- tetragonal barium manganese phosphide BaMnP (space group No. 129), (100) facet, film thickness 7.5 Å: HSE03 (remark: doubtful: it includes the strain energy of another functional's geometry) E_surf 0.68 J m-2
- monoclinic potassium mercury sulfide KHgS (space group No. 12), (001) facet, film thickness 7.1 Å: GGA-PBEsol E_surf 0.17 J m-2
- orthorhombic intermetallic AuSnBi2 (space group No. 59), (100) facet, film thickness 5.9 Å: GGA-PBEsol E_surf 0.50 J m-2
- tetragonal vanadium silicide V5Si3 (space group No. 140), (101) facet, film thickness 10.4 Å: PET-OMAD-S (machine-learned potential) E_surf 2.55 J m-2
- orthorhombic strontium iridium copper silicide Sr2Ir2CuSi3 (space group No. 38), (010) facet, film thickness 6.3 Å: PET-OMat-S (machine-learned potential) E_surf 1.16 J m-2
- tetragonal intermetallic TaRuCu2 (space group No. 139), (100) facet, film thickness 5.4 Å: r2SCAN+SOC E_surf 2.82 J m-2
- trigonal intermetallic SrMgAg2In2 (space group No. 164), (11-20) facet, film thickness 9.4 Å: PET-OMat-S (machine-learned potential) E_surf 0.63 J m-2
- tetragonal Mg2SSe (space group No. 122), (110) facet, film thickness 6.1 Å: GGA-PBEsol E_surf 0.59 J m-2
- tetragonal Y2MnAsO8 (space group No. 119), (100) facet, film thickness 10.6 Å: GGA-PBEsol E_surf 0.56 J m-2
- orthorhombic zirconium molybdenum boride ZrMo2B4 (space group No. 71), (010) facet, film thickness 8.2 Å: SevenNet-0 (machine-learned potential) E_surf 2.72 J m-2
- trigonal strontium manganese fluoride SrMn2F6 (space group No. 162), (10-11) facet, film thickness 3.5 Å: r2SCAN+rVV10 (remark: doubtful: it includes the strain energy of another functional's geometry) E_surf 0.56 J m-2
- monoclinic intermetallic CaMg3Zn (space group No. 11), (010) facet, film thickness 8.5 Å: GGA-PBEsol E_surf 0.78 J m-2
- tetragonal cesium copper fluoride CsCuF3 (space group No. 127), (101) facet, film thickness 6.7 Å: GGA-PBEsol (remark: doubtful) E_surf 0.26 J m-2
- Sr5Mg4Zn (space group P4/mmm), (101) surface, 4.0 Å film: HSE06 (remark: doubtful: it includes the strain energy of another functional's geometry) E_surf 0.57 J m-2
- tetragonal hafnium iron silicide Hf4FeSi (space group No. 124), (101) facet, film thickness 6.1 Å: LDA (remark: doubtful: it includes the strain energy of another functional's geometry) E_surf 2.41 J m-2
- monoclinic titanium aluminum vanadium carbide TiAlV2C4 (space group No. 12), (010) facet, film thickness 5.9 Å: MACE-MPA-0 (machine-learned potential) E_surf 2.32 J m-2
- CdZn3Te4 (space group R3m), (11-20) surface, 6.5 Å film: PET-OMat-S (machine-learned potential) E_surf 0.22 J m-2
- SrCuGa2Al (space group I-4m2), (100) surface, 10.5 Å film: r²SCAN E_surf 1.08 J m-2
- orthorhombic intermetallic Ti2NbCo3 (space group No. 74), (001) facet, film thickness 5.9 Å: PET-OMat-S (machine-learned potential) E_surf 2.06 J m-2
- tetragonal intermetallic MgYPt2 (space group No. 123), (110) facet, film thickness 7.3 Å: BLYP (remark: doubtful: it includes the strain energy of another functional's geometry) E_surf 0.79 J m-2
- monoclinic calcium lanthanum copper telluride CaLaCuTe3 (space group No. 11), (010) facet, film thickness 8.6 Å: HSEsol (remark: doubtful: it includes the strain energy of another functional's geometry) E_surf 0.59 J m-2
- cubic Cs2NaFeCl6, (110) facet, film thickness 14.5 Å: SevenNet-0 (machine-learned potential) E_surf 0.18 J m-2
- hexagonal hafnium zinc aluminum nitride Hf4ZnAlN2 (space group No. 187), (11-20) facet, film thickness 8.0 Å: HSE06 (remark: doubtful: it includes the strain energy of another functional's geometry) E_surf 2.13 J m-2
- tetragonal intermetallic MoPt2Cu (space group No. 123), (110) facet, film thickness 3.9 Å: PET-OMat-S (machine-learned potential) E_surf 2.12 J m-2